Calculated properties

amorphous Ga-Zn oxide (Ga:Zn = 1:2), Zn atom (bonded to 4 O at 1.92 to 2.02 Å), defect-free, quenched sample 6 by LAK on r2SCAN geometries (remark: such values missed their lab check; a learned potential made the glass) => ⁶⁷Zn quadrupolar coupling constant C_Q 18.0 MHz
amorphous gallium-zinc oxide (1:5 Ga:Zn), Zn atom (bonded to 4 O; to 5 O without the defect; 2.00 Å from the defect) at an O vacancy with one H 2.3 Å away (charge -1; as H on metal; the missing O was bonded to 1 Ga and 3 Zn; the metals nearest to the vacant site are Zn at 1.3 Å, Ga at 1.5 Å, Zn at 2.0 Å, Zn at 2.4 Å and Zn at 3.5 Å) by HSE06 on r2SCAN geometries (remark: such values missed their lab check; a learned potential made the glass; metals trap two of the electrons, and in HSE06 such forms are almost never as stable as charge +1) => ⁶⁷Zn quadrupolar coupling constant C_Q -37.6 MHz